Calculated properties

formula	system	method	computed band-gap energy [eV]
ordered Sn0.5Ge0.5Se1.25S0.75	two-dimensional crystal, under an in-plane biaxial strain of -2.4%	DFT-PBE	0.29